{"formula": "hexagonal Mn₂Au₃Al₃", "sg": "P6₃/mcm, hexagonal", "xc": "r²SCAN", "plasma frequency ωp [eV]": 4.40, "√⟨v_F²⟩ [×10⁵ m/s]": 6.87, "ρ·λ [×10⁻¹⁶ Ω m²]": 19.4, "ωp,min [eV]": 3.68, "highest plasma frequency ωp in any direction [eV]": 5.58, "ρλ product along the best axis [×10⁻¹⁶ Ω m²]": 12.3}
{"formula": "rhombohedral PtAl₄Si", "sg": "R3̄m, rhombohedral", "xc": "r²SCAN", "remark": "metallic, and in good metals electrons carry most of the heat", "Wiedemann–Franz electronic thermal conductivity at 300 K [W m⁻¹ K⁻¹]": 49, "Pugh ratio (K/G)": 2.56, "longitudinal sound velocity vL [km s⁻¹]": 5.58, "S-wave velocity VS [km s⁻¹]": 2.83, "average speed of sound [km s⁻¹]": 3.17, "Debye temperature [K]": 363, "κ_min [W m⁻¹ K⁻¹]": 0.93}
{"formula": "tetragonal LiTa₃Ir₄Sb₄", "sg": "I4̄2m, tetragonal", "xc": "r²SCAN", "E_form [eV/atom]": -0.65}
{"formula": "hexagonal TiTaSnC", "sg": "P6̄m2, hexagonal", "xc": "r²SCAN", "L* value": 73, "CIE a*": 3, "CIELAB b*": -3, "CIE 1976 a,b chroma": 4}
{"formula": "orthorhombic Y₂Co₂Ga", "sg": "Cmmm, orthorhombic", "xc": "r²SCAN", "plasma frequency ωp [eV]": 3.03, "√⟨v_F²⟩ [×10⁵ m/s]": 4.10, "ρ·λ [×10⁻¹⁶ Ω m²]": 23.3, "ωp,min [eV]": 2.28, "highest plasma frequency ωp in any direction [eV]": 3.96, "ρλ product along the best axis [×10⁻¹⁶ Ω m²]": 14.6}
{"formula": "tetragonal La₂FeCo₃Si₄", "sg": "P4̄m2, tetragonal", "xc": "r²SCAN", "calculated VBM–CBM gap [eV]": 0.00}
{"formula": "monoclinic Li₃Tl₂I₅", "sg": "C2/m, monoclinic", "xc": "r2SCAN+rVV10 shifted to the HSE06 gap", "direct-transition absorption onset at α = 1 × 10⁴ cm⁻¹ [eV]": 3.93, "calculated excess of the optical onset over the energy gap [eV]": 0.28, "direct-transition absorption onset at α = 10 × 10⁴ cm⁻¹ [eV]": 4.37, "linear absorption coefficient (direct transitions, 589 nm) [per μm]": 0.00, "theoretical maximum power conversion efficiency of a 0.5 μm thick solar cell from direct absorption [%]": 0.2}
{"formula": "monoclinic Ni₂S", "sg": "C2/c, monoclinic", "xc": "r²SCAN", "unscreened Drude plasma energy [eV]": 2.68, "smallest principal Drude plasma energy ħω_p [eV]": 2.10, "ħω of the lowest plasmon [eV]": 21.40, "solar absorptance of an opaque sample [%]": 46, "fraction of daylight transmitted by a 10-nm-thick film [%]": 27, "spectral width of the indefinite-permittivity range [eV]": 0.00}
{"formula": "monoclinic SrLa₂PtO₆", "sg": "P2₁/c, monoclinic", "xc": "r²SCAN", "bulk modulus B [GPa]": 139}
{"formula": "C6H16Cl2N4O10", "sg": "P21/c", "xc": "r2SCAN+rVV10", "C 2p electron count per atom (filled states)": 2.6, "mean energy of the filled carbon 2p states measured from the valence band edge [eV]": -5.34, "H 1s electron count per atom (filled states)": 0.6, "mean energy of the filled hydrogen 1s states measured from the valence band edge [eV]": -6.23, "O 2p electron count per atom (filled states)": 4.7, "mean energy of the filled oxygen 2p states measured from the valence band edge [eV]": -3.58}
{"formula": "hexagonal Ti₆NiAs₂", "sg": "P6̄2m, hexagonal", "xc": "r²SCAN", "remark": "metallic, and in good metals electrons carry most of the heat", "Wiedemann–Franz electronic thermal conductivity at 300 K [W m⁻¹ K⁻¹]": 12, "Pugh ratio (K/G)": 1.74, "longitudinal sound velocity vL [km s⁻¹]": 6.69, "S-wave velocity VS [km s⁻¹]": 3.81, "average speed of sound [km s⁻¹]": 4.24, "Debye temperature [K]": 505, "κ_min [W m⁻¹ K⁻¹]": 1.3}
{"formula": "rhombohedral Na₆PdAu₂", "sg": "R3̄m, rhombohedral", "xc": "r²SCAN", "volume-specific absorption cross-section σ_abs/V of a small sphere in H₂O (400–700 nm) [μm²/μm³]": 50, "volume-specific absorption cross-section σ_abs/V of a small sphere in H₂O (700–1350 nm) [μm²/μm³]": 7.0}
{"formula": "triclinic C₂₄H₂₀N₆O₂", "sg": "P1̄, triclinic", "xc": "HSE", "calculated VBM–CBM gap [eV]": 2.74}
{"formula": "orthorhombic BaIn₂Ge₂", "sg": "Pnma, orthorhombic", "xc": "r²SCAN", "mean atomic volume [Å^3/atom]": 28.4}
{"formula": "tetragonal Mn₂CuGe", "sg": "P4/mmm, tetragonal", "xc": "r²SCAN", "d ln M/d ln V": 0.72, "bulk modulus B [GPa]": 100}
{"formula": "monoclinic Sc₅SiO₅", "sg": "C2/m, monoclinic", "xc": "r²SCAN", "average Sc Bader charge [e]": 1.81, "average Si Bader charge [e]": -1.90, "average O Bader charge [e]": -1.43}